Relaxed structures from a DFT study of these cases:
- Ge on Ga's site with added H near the interface of Al2O3 on GaN(0001)
- Ge on Ga's site near the interface of Al2O3 on GaN(0001)

They can include metastable forms and reference structures, such as a clean host or a free molecule. Learned potentials proposed many of the starting structures, and made any amorphous part.

A periodic cell (Al52Ga74GeH5N75O79), relaxed in r2SCAN:
286
Lattice="11.4785 0 0 -0.4415 11.47 0 -0.3313 -0.3754 23.6772" pbc="T T T"
N 7.864 5.499 0.02
N 0.796 10.089 0.026
N 8.74 2.461 0.092
N 2.528 4.013 0.059
N 10.953 4.79 0.112
N 4.759 6.259 0.139
N 6.973 8.55 0.129
N 6.551 0.178 0.19
N 0.331 1.696 0.151
N 1.685 7.056 0.214
N 3.911 9.366 0.183
N 10.044 7.832 0.272
N 9.152 10.889 0.266
Ga 5.177 1.491 0.63
Ga 2.149 2.205 0.661
Ga 7.358 3.742 0.659
Ga 4.316 4.467 0.731
Ga 2.548 10.629 0.725
Ga 8.304 0.738 0.834
Ga 10.473 3.014 0.753
Ga 1.224 5.243 0.787
Ga 9.575 6.006 0.792
Ga 6.56 6.75 0.756
Ga 3.483 7.556 0.774
Ga 0.343 8.344 0.796
Ga 5.692 9.835 0.785
Ga 10.96 11.351 0.76
Ga 8.69 9.084 0.873
N 5.215 1.455 2.617
N 2.098 2.223 2.631
N 10.503 2.976 2.706
N 7.402 3.735 2.659
N 4.311 4.485 2.695
N 1.227 5.268 2.73
N 9.613 6.017 2.743
N 6.535 6.789 2.717
N 3.439 7.535 2.711
N 0.352 8.312 2.732
N 5.685 9.862 2.72
N 2.551 10.624 2.735
N 10.941 11.392 2.704
N 8.292 0.698 2.763
N 8.735 9.093 2.798
Ga 3.455 1.006 3.24
Ga 6.516 0.191 3.349
Ga 0.353 1.706 3.342
Ga 5.652 3.223 3.321
Ga 2.55 3.987 3.347
Ga 4.772 6.261 3.344
Ga 3.93 9.305 3.264
Ga 0.741 10.098 3.306
Ga 8.729 2.491 3.361
Ga 10.942 4.75 3.377
Ga 7.844 5.5 3.353
Ga 1.677 7.041 3.376
Ga 10.059 7.797 3.383
Ga 6.971 8.565 3.394
Ga 9.175 10.889 3.388
N 3.447 0.991 5.228
N 3.922 9.309 5.244
N 6.521 0.181 5.306
N 0.354 1.688 5.314
N 8.743 2.47 5.321
N 5.651 3.223 5.288
N 2.54 3.984 5.312
N 10.944 4.746 5.335
N 7.853 5.518 5.309
N 4.762 6.283 5.302
N 1.665 7.049 5.336
N 10.075 7.809 5.345
N 6.976 8.586 5.341
N 0.77 10.1 5.288
N 9.195 10.882 5.347
Ga 2.592 10.627 5.369
Ga 5.201 1.451 5.946
Ga 4.318 4.494 5.923
Ga 6.532 6.793 5.947
Ga 3.436 7.551 5.942
Ga -0.08 -0.082 5.974
Ga 8.293 0.685 5.959
Ga 2.103 2.208 5.969
Ga 10.508 2.962 5.977
Ga 7.411 3.74 5.951
Ga 1.223 5.259 5.982
Ga 9.614 6.02 5.964
Ga 0.354 8.324 5.971
Ga 8.75 9.09 5.973
Ga 5.652 9.872 5.951
H 2.281 10.724 7.231
N 8.286 0.668 7.919
N 5.155 1.442 7.901
N 2.092 2.2 7.94
N 10.518 2.937 7.946
N 7.411 3.738 7.906
N 4.307 4.51 7.873
N 9.608 6.022 7.921
N 6.534 6.815 7.896
N 3.417 7.579 7.897
N 8.755 9.091 7.93
N 5.606 9.887 7.905
N 1.205 5.277 7.96
N 0.349 8.374 7.978
N -0.489 11.332 7.986
N 2.437 10.623 8.234
Ga 5.633 3.239 8.514
Ga 4.767 6.294 8.494
Ga 6.965 8.613 8.522
Ga 6.501 0.205 8.572
Ga 8.731 2.452 8.553
Ga 2.562 3.995 8.551
Ga 10.9 4.743 8.592
Ga 7.836 5.527 8.565
Ga 1.684 7.049 8.601
Ga 10.028 7.777 8.609
Ga 3.892 9.317 8.59
Ga 9.156 10.874 8.6
Ga 3.431 1.021 8.678
Ga 0.351 1.685 8.661
Ge 0.689 10.06 8.731
N 5.625 3.253 10.444
N 4.77 6.325 10.419
N 6.474 0.251 10.521
N 8.732 2.451 10.493
N 2.595 3.977 10.517
N 7.804 5.535 10.53
N 6.978 8.669 10.455
N 3.846 9.37 10.517
N 9.205 10.887 10.543
N 3.397 0.942 10.604
N 10.866 4.743 10.569
N 1.686 7.034 10.582
N 10.055 7.75 10.559
N 0.765 10.014 10.607
N 0.34 1.634 10.655
Ga 1.214 5.211 11.021
Ga 7.386 3.723 11.063
Ga 4.372 4.561 11.082
Ga 6.501 6.87 11.081
Ga 3.48 7.578 11.122
Ga 8.758 9.109 11.113
Ga 5.632 9.925 11.089
Ga 8.264 0.675 11.195
Ga 5.153 1.533 11.215
Ga 2.112 2.23 11.245
Ga 10.463 2.934 11.163
Ga 2.547 10.62 11.245
Ga 9.52 6.01 11.297
Ga 0.312 8.2 11.305
Ga -0.111 -0.171 11.354
H 8.293 0.61 12.728
O 6.573 7.395 12.844
O 7.312 3.373 12.889
O 4.78 4.79 12.923
O 1.098 5.03 12.854
O 3.87 7.503 12.918
O 9.067 8.966 12.941
O 5.329 9.999 12.901
O 4.783 1.954 12.983
O 1.827 2.462 13.076
O 10.389 3.003 13.102
O -0.251 10.701 13.113
O 2.547 10.832 13.116
O 9.017 6.135 13.157
O 0.216 7.853 13.201
Al 8.128 7.676 13.677
Al 5.604 3.329 13.762
Al 0.5 3.595 13.815
Al 5.285 8.379 13.826
Al 8.722 2.909 13.9
Al 4.022 6.056 13.943
Al 0.835 6.374 13.963
Al 4.161 10.893 13.962
Al 10.558 9.199 14.102
Al 1.126 11.152 14.328
Al 2.845 2.418 14.549
O 8.643 1.338 14.765
O -0.298 5.231 14.842
O 2.421 6.196 14.784
Al 9.331 5.742 14.932
O 6.957 8.624 14.869
O 5.527 0.471 15.028
O 4.111 3.634 15.007
O 4.239 9.418 14.989
O 5.079 6.856 15.078
O 9.647 7.634 15.119
O 0.404 0.798 15.176
O 3.035 0.755 15.234
O 6.639 2.986 15.245
O 8.969 4.021 15.2
O 9.432 10.25 15.233
O 0.707 9.641 15.25
Al 10.132 0.507 15.381
O 1.356 3.157 15.384
Al 7.014 1.182 15.605
O 7.523 5.947 15.664
Al 7.949 9.646 15.959
Al 6.496 7.32 16.142
Al 7.455 4.227 16.306
Al 4.492 0.847 16.513
Al 2.41 6.494 16.529
Al 0.617 1.975 16.643
Al -0.17 5.061 16.645
O 7.246 11.103 16.571
Al 4.345 3.976 16.739
Al 4.06 9.16 16.678
O 10.32 1.431 16.858
O 0.737 6.488 16.923
O 2.575 8.22 16.861
Al 0.974 9.118 16.904
O 9.721 5.832 16.967
Al 9.617 7.619 17.035
O 7.964 8.277 17.097
O 6.137 1.449 17.221
O 3.806 2.379 17.28
O 5.92 4.537 17.383
O 3.229 5.223 17.43
O 5.321 8.06 17.358
O 10.767 8.91 17.443
O -0.035 3.547 17.515
O 3.969 10.759 17.466
O 8.5 3.824 17.782
Al 9.562 2.469 18.034
Al 7.141 0.382 18.091
O 1.505 1.397 18.12
O 1.557 9.868 18.48
Al 9.056 5.367 18.7
O 8.488 1.203 18.767
Al 3.292 2.327 18.97
O 9.697 7.235 19.008
Al 5.067 7.682 19.07
Al 10.264 9.307 19.126
Al 1.526 -0.013 19.211
Al 5.89 4.646 19.215
O 2.125 3.682 19.345
O 8.675 10.131 19.342
O 5.901 10.799 19.253
O -0.634 11.024 19.313
Al 0.303 3.473 19.391
O 10.706 4.968 19.443
Al 2.924 5.324 19.374
O 4.644 6.019 19.433
O 3.745 8.82 19.423
Al 4.088 10.661 19.362
O 10.562 2.199 19.512
O 1.676 6.65 19.46
O 3.392 0.611 19.599
Al 1.944 8.452 19.649
Al 9.858 0.505 19.675
O 4.797 3.277 19.664
O 7.536 5.22 19.702
Al -0.191 6.672 19.81
O 6.503 8.092 19.927
Al 7.109 9.688 19.853
O 0.118 8.508 20.077
O 1.578 -0.275 21.134
O 6.731 2.085 21.32
O 0.532 3.629 21.305
O 3.042 5.14 21.291
O 3.978 10.629 21.319
O 9.318 0.63 21.405
O 3.397 2.289 21.541
Al 5.239 2.939 21.543
O 5.81 4.772 21.503
O 10.788 6.322 21.549
O 2.042 8.657 21.468
O 8.963 3.859 21.566
Al 7.607 5.134 21.642
O 7.236 9.759 21.622
Al 3.163 0.462 21.665
O 8.024 6.921 21.709
O 4.83 7.649 21.73
O 10.022 9.267 21.722
Al 0.475 9.595 21.754
Al 8.345 2.135 21.881
Al 2.232 3.649 21.853
Al 10.605 4.524 21.911
Al 6.636 8.068 21.873
Al 4.483 5.898 21.955
Al 3.667 9.01 22.002
Al 9.628 7.528 22.125
Al 8.757 10.479 22.128
H 6.266 -0.224 22.847
H -0.032 1.306 22.806
H 1.344 6.696 22.87
N 3.095 0.513 23.64
N 5.265 2.873 23.617

A periodic cell (Al52Ga74GeH5N75O79, charge +1, net moment 1 μB), relaxed in r2SCAN:
286
Lattice="11.4785 0 0 -0.4415 11.47 0 -0.3313 -0.3754 23.6772" pbc="T T T"
N 7.859 5.504 0.03
N 0.791 10.088 0.017
N 8.734 2.462 0.091
N 2.524 4.011 0.081
N 10.944 4.799 0.1
N 4.752 6.275 0.148
N 6.964 8.56 0.144
N 6.547 0.173 0.212
N 0.338 1.696 0.19
N 1.686 7.076 0.231
N 3.911 9.367 0.174
N 10.042 7.841 0.286
N 9.151 10.893 0.271
Ga 5.176 1.49 0.633
Ga 2.162 2.2 0.687
Ga 10.463 3.025 0.732
Ga 7.356 3.746 0.657
Ga 4.327 4.479 0.715
Ga 2.543 10.618 0.708
Ga 8.303 0.739 0.836
Ga 1.211 5.263 0.761
Ga 9.57 6.014 0.79
Ga 6.556 6.758 0.759
Ga 3.485 7.577 0.8
Ga 0.34 8.361 0.818
Ga 5.672 9.833 0.814
Ga 10.962 11.332 0.764
Ga 8.682 9.09 0.877
N 5.216 1.45 2.628
N 2.117 2.21 2.713
N 10.486 2.992 2.69
N 7.397 3.738 2.664
N 4.334 4.507 2.679
N 1.211 5.293 2.709
N 9.611 6.024 2.746
N 6.536 6.796 2.723
N 3.438 7.563 2.745
N 2.54 10.603 2.678
N 10.948 11.365 2.712
N 8.296 0.699 2.769
N 0.351 8.34 2.76
N 8.723 9.097 2.805
N 5.65 9.862 2.756
Ga 3.489 0.893 3.241
Ga 0.293 1.69 3.27
Ga 5.648 3.222 3.315
Ga 2.568 4.058 3.257
Ga 4.774 6.286 3.346
Ga 6.522 0.187 3.357
Ga 8.719 2.494 3.361
Ga 10.937 4.76 3.371
Ga 7.841 5.506 3.352
Ga 1.671 7.062 3.38
Ga 10.056 7.808 3.381
Ga 6.957 8.573 3.397
Ga 3.876 9.352 3.359
Ga 0.795 10.117 3.376
Ga 9.175 10.884 3.39
N 3.468 0.899 5.242
N 6.526 0.184 5.314
N 0.328 1.688 5.276
Ga 2.139 2.22 5.348
N 8.747 2.473 5.324
N 5.643 3.224 5.285
N 2.557 4.043 5.252
N 10.945 4.745 5.334
N 7.85 5.519 5.31
N 4.763 6.294 5.306
N 1.66 7.05 5.341
N 10.065 7.81 5.344
N 6.966 8.592 5.345
N 3.864 9.359 5.324
N 0.785 10.114 5.335
N 9.195 10.886 5.351
Ga 5.205 1.453 5.945
Ga 7.41 3.741 5.949
Ga 4.331 4.507 5.921
Ga 6.534 6.798 5.947
Ga 3.435 7.564 5.946
Ga -0.082 -0.087 5.978
Ga 8.294 0.686 5.96
Ga 10.507 2.971 5.985
Ga 1.214 5.27 5.983
Ga 9.61 6.023 5.963
Ga 0.343 8.328 5.963
Ga 8.742 9.092 5.97
Ga 5.636 9.873 5.954
Ga 2.54 10.619 5.951
H 1.849 2.112 7.233
N 8.296 0.667 7.919
N 5.153 1.44 7.896
N 7.404 3.738 7.904
N 4.299 4.506 7.868
N 9.615 6.022 7.919
N 6.537 6.812 7.894
N 3.419 7.571 7.9
N 8.756 9.086 7.924
N 5.614 9.886 7.906
N 2.472 10.617 7.946
N -0.041 -0.127 7.984
N 10.519 2.932 7.955
N 1.206 5.271 7.958
N 0.355 8.377 7.962
N 2.055 2.195 8.223
Ga 5.625 3.233 8.515
Ga 4.77 6.298 8.495
Ga 6.963 8.613 8.52
Ga 6.511 0.2 8.565
Ga 8.72 2.454 8.557
Ga 2.574 4.04 8.6
Ga 10.898 4.742 8.602
Ga 7.839 5.528 8.565
Ga 1.684 7.056 8.593
Ga 10.04 7.785 8.603
Ga 3.869 9.341 8.553
Ge 0.783 10.087 8.627
Ga 9.162 10.86 8.596
Ga 3.453 0.908 8.656
Ga 0.256 1.655 8.774
N 5.622 3.254 10.439
N 4.773 6.321 10.415
N 6.978 8.668 10.45
N 6.48 0.251 10.509
N 8.732 2.452 10.494
N 2.598 3.986 10.544
N 7.808 5.536 10.526
N 10.061 7.756 10.548
N 3.842 9.374 10.485
N 0.791 10.032 10.527
N 9.208 10.882 10.533
N 3.4 0.921 10.584
N 10.868 4.743 10.573
N 1.688 7.034 10.568
N 0.317 1.63 10.718
Ga 1.213 5.22 11.036
Ga 7.384 3.724 11.063
Ga 4.379 4.563 11.098
Ga 6.503 6.871 11.08
Ga 3.485 7.583 11.105
Ga 8.755 9.106 11.11
Ga 5.627 9.925 11.076
Ga 8.269 0.671 11.194
Ga 5.155 1.526 11.201
Ga 2.121 2.219 11.25
Ga 10.447 2.944 11.201
Ga 2.549 10.61 11.235
Ga 9.523 6.019 11.298
Ga 0.322 8.218 11.273
Ga -0.545 11.273 11.34
H 8.306 0.593 12.725
O 6.572 7.398 12.838
O 7.31 3.373 12.883
O 4.781 4.792 12.93
O 1.094 5.035 12.859
O 3.869 7.511 12.901
O 9.066 8.96 12.931
O 5.315 10.007 12.884
O 4.785 1.948 12.963
O 1.83 2.466 13.074
O 10.38 3.018 13.118
O 9.021 6.135 13.149
O -0.235 10.673 13.086
O 2.541 10.825 13.1
O 0.221 7.853 13.169
Al 8.125 7.676 13.677
Al 5.6 3.321 13.763
Al 0.499 3.602 13.825
Al 5.284 8.393 13.821
Al 8.707 2.917 13.916
Al 4.024 6.072 13.935
Al 0.836 6.385 13.963
Al 4.153 10.908 13.958
Al 10.558 9.188 14.095
Al 1.126 11.137 14.322
Al 2.839 2.408 14.553
O 8.645 1.336 14.759
O -0.293 5.236 14.844
O 2.425 6.202 14.778
Al 9.335 5.745 14.932
O 6.958 8.633 14.861
O 5.532 0.48 15.021
O 4.116 3.612 15.003
O 4.239 9.43 14.983
O 5.079 6.87 15.07
O 9.654 7.634 15.111
O 3.043 0.737 15.216
O 0.406 0.788 15.167
O 6.655 2.988 15.235
O 8.973 4.028 15.209
O 0.702 9.624 15.24
O 9.433 10.252 15.219
Al 10.133 0.508 15.38
O 1.356 3.15 15.385
Al 7.02 1.181 15.604
O 7.524 5.956 15.655
Al 7.951 9.653 15.953
Al 6.496 7.329 16.138
Al 7.455 4.235 16.306
Al 4.5 0.847 16.511
Al 2.415 6.501 16.525
Al 0.615 1.978 16.645
Al -0.168 5.075 16.649
O 7.251 11.108 16.57
Al 4.34 3.973 16.735
Al 4.064 9.167 16.674
O 10.322 1.444 16.851
O 0.737 6.511 16.908
O 2.582 8.225 16.858
Al 0.971 9.106 16.9
O 9.722 5.839 16.97
Al 9.616 7.624 17.035
O 7.964 8.281 17.088
O 6.141 1.454 17.217
O 3.802 2.375 17.273
O 5.915 4.54 17.373
O 3.223 5.221 17.425
O 5.322 8.065 17.357
O 10.761 8.917 17.442
O -0.029 3.561 17.519
O 3.972 10.764 17.467
O 8.496 3.832 17.787
Al 9.559 2.474 18.034
Al 7.141 0.386 18.092
O 1.507 1.401 18.119
O 1.554 9.867 18.477
Al 9.051 5.373 18.706
O 8.489 1.207 18.766
Al 3.28 2.326 18.96
O 9.694 7.237 19.011
Al 5.068 7.687 19.071
Al 10.261 9.314 19.125
Al 1.525 -0.014 19.21
Al 5.883 4.65 19.204
O 5.9 10.807 19.256
O -0.635 11.029 19.313
Al 0.302 3.477 19.394
O 2.122 3.684 19.35
Al 2.92 5.326 19.377
O 4.638 6.023 19.432
O 3.745 8.825 19.43
O 8.673 10.137 19.352
Al 4.088 10.666 19.363
O 10.561 2.204 19.51
O 10.697 4.969 19.465
O 1.669 6.651 19.459
O 3.388 0.615 19.603
Al 1.943 8.455 19.648
Al 9.857 0.51 19.678
O 4.79 3.282 19.66
O 7.525 5.227 19.704
Al -0.196 6.68 19.818
O 6.502 8.099 19.932
Al 7.106 9.695 19.86
O 0.114 8.516 20.079
O 1.574 -0.272 21.138
O 6.721 2.084 21.32
O 0.53 3.627 21.315
O 3.035 5.142 21.303
O 3.976 10.635 21.326
O 9.317 0.636 21.409
Al 5.233 2.943 21.533
O 5.801 4.774 21.517
O 2.039 8.657 21.468
O 3.397 2.293 21.553
O 8.95 3.863 21.567
Al 7.596 5.14 21.64
O 10.786 6.334 21.558
O 7.23 9.767 21.631
Al 3.16 0.467 21.665
O 8.019 6.926 21.724
O 4.832 7.651 21.733
O 10.016 9.27 21.728
Al 0.47 9.594 21.747
Al 8.336 2.137 21.876
Al 2.229 3.648 21.86
Al 10.596 4.532 21.891
Al 6.631 8.076 21.88
Al 4.476 5.905 21.96
Al 3.667 9.01 21.995
Al 9.624 7.535 22.136
Al 8.754 10.484 22.129
H 0 1.303 22.844
H 6.261 -0.243 22.868
H 1.354 6.741 22.887
N 5.266 2.872 23.625
N 3.092 0.517 23.651

A periodic cell (Al52Ga74GeH5N75O79, charge +1, net moment 1 μB), relaxed in r2SCAN:
286
Lattice="11.4785 0 0 -0.4415 11.47 0 -0.3313 -0.3754 23.6772" pbc="T T T"
N 7.86 5.499 0.04
N 0.793 10.089 0.037
N 8.739 2.46 0.11
N 2.524 4.007 0.081
N 10.952 4.788 0.125
N 6.538 0.174 0.231
N 0.335 1.69 0.19
N 4.747 6.266 0.169
N 6.962 8.555 0.152
N 3.905 9.366 0.188
N 1.683 7.063 0.251
N 10.043 7.833 0.293
N 9.153 10.89 0.285
Ga 5.159 1.486 0.667
Ga 2.158 2.196 0.696
Ga 7.353 3.74 0.669
Ga 4.312 4.469 0.747
Ga 2.545 10.629 0.736
Ga 8.299 0.735 0.845
Ga 10.473 3.011 0.764
Ga 1.223 5.245 0.797
Ga 9.573 6.005 0.801
Ga 6.555 6.751 0.768
Ga 3.481 7.574 0.813
Ga 0.341 8.357 0.826
Ga 5.669 9.829 0.821
Ga 10.965 11.339 0.789
Ga 8.683 9.084 0.882
N 5.185 1.444 2.663
N 2.112 2.204 2.673
N 10.502 2.974 2.72
N 7.396 3.73 2.675
N 4.308 4.491 2.712
N 1.226 5.267 2.744
N 6.53 6.788 2.732
N 2.542 10.624 2.707
N 10.952 11.377 2.738
N 8.287 0.694 2.776
N 9.612 6.017 2.756
N 3.436 7.563 2.756
N 0.353 8.33 2.767
N 8.723 9.091 2.809
N 5.649 9.857 2.762
Ga 3.434 0.939 3.331
Ga 0.352 1.7 3.348
Ga 5.641 3.217 3.326
Ga 6.507 0.187 3.36
Ga 8.726 2.487 3.364
Ga 2.549 3.981 3.35
Ga 10.942 4.75 3.381
Ga 7.84 5.499 3.356
Ga 4.764 6.273 3.35
Ga 1.673 7.045 3.387
Ga 10.058 7.803 3.384
Ga 6.955 8.568 3.398
Ga 3.871 9.357 3.359
Ga 0.795 10.113 3.378
Ga 9.176 10.885 3.386
N 6.519 0.181 5.315
N 3.423 0.933 5.303
N 0.347 1.688 5.317
N 8.742 2.469 5.326
N 5.644 3.222 5.294
N 2.54 3.989 5.313
N 10.943 4.745 5.342
N 7.85 5.516 5.313
N 4.759 6.289 5.309
N 1.661 7.046 5.348
N 10.067 7.807 5.347
N 6.966 8.586 5.346
N 3.867 9.354 5.321
N 0.784 10.105 5.332
N 9.183 10.878 5.344
Ga 5.188 1.447 5.94
Ga 7.408 3.736 5.947
Ga 4.317 4.499 5.918
Ga 6.531 6.792 5.944
Ga 3.436 7.562 5.943
Ga 5.637 9.869 5.948
Ga 2.544 10.623 5.934
Ga 11.389 -0.09 5.951
Ga 8.288 0.683 5.953
Ga 2.105 2.208 5.954
Ga 10.508 2.96 5.975
Ga 1.223 5.26 5.981
Ga 9.612 6.019 5.96
Ga 0.346 8.327 5.963
Ga 8.741 9.088 5.965
N 8.301 0.664 7.911
N 5.169 1.438 7.893
N 2.102 2.222 7.912
N 10.528 2.935 7.944
N 7.419 3.735 7.901
N 4.316 4.51 7.866
N 9.62 6.025 7.915
N 6.543 6.811 7.892
N 3.427 7.567 7.897
N 8.76 9.084 7.92
N 5.623 9.882 7.901
N 2.493 10.594 7.918
N -0.498 11.323 7.942
N 1.211 5.277 7.958
N 0.364 8.382 7.963
Ga 8.739 2.449 8.545
Ga 5.635 3.232 8.501
Ga 2.575 3.994 8.538
Ga 4.775 6.293 8.487
Ga 6.97 8.61 8.513
Ga 3.877 9.34 8.54
Ga 6.514 0.2 8.553
Ga 3.417 0.949 8.58
Ga 0.368 1.673 8.636
Ga 10.906 4.742 8.583
Ga 7.846 5.526 8.556
Ga 1.691 7.055 8.583
Ga 10.05 7.789 8.592
Ge 0.796 10.107 8.611
Ga 9.171 10.863 8.579
H 1.685 0.442 9.519
N 5.632 3.256 10.426
N 4.78 6.321 10.409
N 6.986 8.668 10.443
N 6.494 0.247 10.498
N 8.737 2.451 10.481
N 2.601 3.976 10.5
N 7.814 5.535 10.517
N 10.064 7.753 10.537
N 3.852 9.373 10.473
N 0.796 10.004 10.525
N 9.22 10.883 10.518
N 3.415 0.931 10.553
N 10.873 4.748 10.555
N 1.697 7.029 10.558
N 0.336 1.649 10.655
Ga 1.223 5.211 11.009
Ga 7.391 3.723 11.051
Ga 4.38 4.558 11.072
Ga 6.509 6.869 11.073
Ga 3.492 7.583 11.092
Ga 8.765 9.108 11.099
Ga 5.636 9.924 11.068
Ga 8.281 0.67 11.182
Ga 5.176 1.527 11.176
Ga 2.132 2.228 11.229
Ga 10.459 2.945 11.161
Ga 2.561 10.609 11.216
Ga 9.528 6.017 11.284
Ga 0.326 8.203 11.263
Ga -0.531 11.282 11.31
H 8.324 0.588 12.713
O 1.103 5.031 12.836
O 6.58 7.396 12.831
O 4.801 1.928 12.942
O 7.314 3.368 12.87
O 4.772 4.779 12.912
O 3.878 7.514 12.888
O 9.075 8.959 12.919
O 5.32 10.011 12.874
O 1.839 2.462 13.054
O 10.389 3.013 13.088
O 9.033 6.133 13.135
O -0.229 10.683 13.064
O 2.547 10.825 13.078
O 0.228 7.846 13.155
Al 5.603 3.308 13.749
Al 8.135 7.674 13.669
Al 0.504 3.599 13.805
Al 5.29 8.397 13.813
Al 8.718 2.911 13.896
Al 4.033 6.071 13.917
Al 0.845 6.377 13.947
Al 4.156 10.918 13.948
Al 10.564 9.19 14.082
Al 1.13 11.133 14.307
Al 2.838 2.399 14.541
O 8.652 1.333 14.744
O -0.283 5.228 14.829
O 2.434 6.195 14.759
Al 9.343 5.742 14.921
O 6.963 8.633 14.85
O 5.541 0.48 15.017
O 4.122 3.592 14.992
O 4.245 9.435 14.972
O 5.083 6.87 15.058
O 9.655 7.632 15.097
O 3.055 0.727 15.196
O 0.413 0.781 15.162
O 6.659 2.984 15.222
O 8.977 4.025 15.189
O 0.703 9.617 15.224
O 9.439 10.252 15.205
Al 10.139 0.507 15.372
O 1.36 3.142 15.365
Al 7.029 1.181 15.598
O 7.529 5.953 15.643
Al 7.958 9.65 15.943
Al 6.501 7.328 16.128
Al 7.46 4.232 16.291
Al 4.51 0.844 16.507
Al 2.426 6.501 16.508
Al 0.621 1.979 16.639
Al -0.156 5.079 16.64
O 7.262 11.106 16.564
Al 4.341 3.967 16.724
Al 4.071 9.169 16.664
O 10.324 1.454 16.837
O 2.591 8.225 16.84
O 0.743 6.526 16.878
Al 0.972 9.091 16.888
O 9.729 5.834 16.954
Al 9.618 7.618 17.028
O 7.968 8.278 17.077
O 6.151 1.452 17.212
O 3.808 2.369 17.271
O 5.328 8.063 17.349
O 5.919 4.533 17.362
O 3.222 5.215 17.41
O 10.76 8.916 17.433
O -0.004 3.566 17.509
O 3.979 10.762 17.464
O 8.502 3.83 17.773
Al 9.557 2.468 18.031
Al 7.147 0.377 18.087
O 1.511 1.391 18.109
O 1.551 9.855 18.469
Al 9.055 5.369 18.699
O 8.494 1.198 18.765
Al 3.293 2.323 18.963
O 9.692 7.228 18.999
Al 5.069 7.683 19.065
Al 10.267 9.316 19.117
Al 1.53 -0.02 19.203
Al 5.887 4.643 19.194
O 2.131 3.68 19.348
O 5.904 10.803 19.256
O -0.633 11.03 19.309
Al 0.307 3.48 19.389
O 10.703 4.969 19.446
Al 2.923 5.325 19.375
O 4.643 6.016 19.417
O 3.743 8.819 19.426
O 8.677 10.13 19.358
Al 4.09 10.659 19.366
O 10.565 2.205 19.502
O 1.667 6.647 19.452
O 3.39 0.609 19.601
Al 9.861 0.511 19.685
O 4.802 3.275 19.662
O 7.529 5.214 19.704
Al 1.939 8.451 19.65
Al -0.201 6.674 19.819
O 6.495 8.099 19.938
Al 7.109 9.693 19.869
O 0.108 8.509 20.079
O 1.577 -0.279 21.138
O 6.727 2.088 21.342
O 0.532 3.631 21.313
O 3.039 5.141 21.302
O 3.975 10.626 21.328
O 9.322 0.634 21.417
Al 5.235 2.942 21.548
O 5.8 4.773 21.531
O 2.035 8.65 21.472
O 3.402 2.291 21.554
O 8.958 3.861 21.58
Al 7.597 5.133 21.646
O 10.78 6.322 21.56
O 7.236 9.762 21.64
Al 3.161 0.462 21.674
O 8.018 6.922 21.728
O 4.827 7.644 21.745
O 10.023 9.265 21.744
Al 0.472 9.594 21.763
Al 8.343 2.136 21.896
Al 2.231 3.647 21.866
Al 10.603 4.523 21.919
Al 6.628 8.071 21.887
Al 4.474 5.898 21.982
Al 3.661 9.005 22.008
Al 9.624 7.529 22.143
Al 8.76 10.481 22.142
H -0.018 1.294 22.845
H 6.242 -0.231 22.886
H 1.35 6.714 22.907
N 3.091 0.514 23.652
N 5.259 2.867 23.65
